WC gives FeSi-type PtAl (remark: doubtful) a density of electronic states g(E) within roughly 0.2 eV on either side of the Fermi level of 0.170 states/eV per atom.

DFT-r2SCAN predicts that Au2Ag7Sn3 (Amm2) has a density of electronic states g(E) within roughly 0.4 eV on either side of the Fermi level of 0.270 states/eV per atom.

revPBE+D3(BJ) predicts that the Mg3Au (0001) surface (P63/mmc) (17.0-Å-thick slab) has a theoretical E_gap of 0.00 eV.

DFT-PBEsol gives SnSi2S5O (P1) (remark: doubtful) an effective mass of electrons of 0.61 m_e.